Simulation summary

Compound	Case	Theory	Remark	Result
amorphous Ga2O3 (a-Ga2O3)	O atom (neighbours Ga at 1.83 Å (which has 4 O), Ga at 1.87 Å (4 O), Ga at 1.91 Å (5 O); 3.2 Å from the defect) at an O vacancy (charge +2; the missing O was bonded to 3 Ga; nearest metals Ga at 1.8 Å, Ga at 2.1 Å, Ga at 2.4 Å, Ga at 2.8 Å and Ga at 3.3 Å)	LAK ΔSCF on r2SCAN geometries	not checked against measurements; a learned potential made the glass; the structure isn't a minimum in HSE06; includes a lasting rearrangement of the glass; without the cell's charged background, about 0.2 eV higher per unit of positive charge	O 1s binding energy relative to the average for oxygen in the defect-free film 0.64 eV
amorphous ternary oxide containing indium and zinc in a mole ratio of 1 to 5	O atom (of a hydroxyl; neighbours Zn at 1.97 Å (which has 4 O), Zn at 2.13 Å (4 O), In at 2.30 Å (5 O); H at 1.006 Å; 1.01 Å from the defect) at interstitial H (charge -1; as a hydroxyl; nearest metals Zn at 2.3 Å, Zn at 2.3 Å, Zn at 2.5 Å, Zn at 2.5 Å and In at 2.6 Å)	LAK ΔSCF on r2SCAN geometries	a learned potential made the glass; it may ionize in a larger cell; metals trap two of the electrons, and in HSE06 such forms are almost never as stable as charge +1; without the cell's charged background, about 0.2 eV higher per unit of positive charge	O 1s binding energy relative to the average for oxygen in the defect-free film 1.57 eV
amorphous Ga-Zn oxide (Ga:Zn = 2:1)	O atom (neighbours Ga at 1.83 Å (which has 5 O), Ga at 1.92 Å (4 O), Zn at 1.99 Å (5 O); 2.48 Å from the defect) at interstitial H (charge -1; as H on metal; nearest metals Ga at 1.7 Å, Ga at 1.8 Å, Zn at 2.7 Å, Zn at 3.0 Å and Ga at 3.1 Å)	HSE06 ΔSCF on r2SCAN geometries	not checked against measurements; a learned potential made the glass; usually not the lowest form at this charge; without the cell's charged background, about 0.2 eV higher per unit of positive charge	O 1s binding energy relative to the average for oxygen in the defect-free film -0.84 eV
hydroxyl-terminated bixbyite In2O3(111) with 3.4 bridging OH groups per square nanometer	O atom (in C2H6InO3; bonded to C and O) of the adsorbed product of the step O-InMe2* + O3 → O-InMe(CH2-OOOH)* (earlier: InMe3 binds at O-H and loses Me as CH4), at a coverage of 0.56/nm²	r2SCAN ΔSCF on r2SCAN+rVV10 geometries	not checked against measurements; the product may have lower forms; less sure, as electrons probably drifted into a level that the hole pulls down	O 1s binding energy minus that of O bonded to O in gaseous O3 -3.93 eV; final-state effect on the oxygen 1s core-level shift from oxygen bonded to another O atom in an isolated O3 molecule -2.59 eV
orthorhombic Hf0.5Zr0.5O2(100) on amorphous SiO2	O atom (bonded to 1 Si at 1.60 Å and 1 Hf at 2.00 Å with an angle of 127°; 2.9 Å from the defect's centre; 1.2 Å into the amorphous SiO2 from the interface) at an O vacancy with added N (charge -1; 0.8 Å into the orthorhombic Hf0.5Zr0.5O2 from the interface) in a stack	r2SCAN ΔSCF on HSE06 geometries	atoms' shifts narrowly missed their lab check; one small model of the interface; the alloy is an ordered stand-in	O 1s BE shift vs. the same atom without the defect -0.28 eV
hydroxylated α-cristobalite SiO2(101) (single silanols, 4.9 OH/nm²)	O atom (in C8H24GeO2SbSi2; bonded to C and Ge; accepting an H bond from O; one of 2 alike) of the adsorbed product of the step O-Ge(OMe)3* + Sb(SiMe3)3 → O-Ge(OMe)2(Sb(SiMe3)2)* + SiMe3(OMe) (earlier: Ge(OMe)4 binds at O-H and loses OMe as MeOH), at a coverage of 0.61/nm²	HSE06 ΔSCF on r2SCAN+rVV10 geometries	not checked against measurements; the product may have lower forms; less sure, as electrons probably drifted into a level that the hole pulls down	core-level O 1s binding-energy shift (relative to O bonded to C and Ge in gaseous Ge(OMe)4) -0.27 eV
amorphous ternary oxide containing indium and zinc in a mole ratio of 1 to 2	O atom (neighbours Zn at 1.97 Å (which has 4 O), Zn at 1.98 Å (4 O), Zn at 2.02 Å (4 O), In at 2.16 Å (6 O)), defect-free, melt-quenched sample 3	HSE06 ΔSCF on r2SCAN geometries	not checked against measurements; a learned potential made the glass	O 1s binding energy relative to the average for oxygen in the defect-free film -0.11 eV
rocksalt MgO	Ga(Mg)–Sc(Mg) pair, charge 0, atom: O with 4 Mg at 1.90 to 2.15 Å, 1 Sc at 2.11 Å and 1 Ga at 2.47 Å, 2.1 Å from the defect	HSE06 ΔSCF on r2SCAN geometries	such values missed their lab check	O 1s core-level binding energy shift from the defect-free crystal -0.91 eV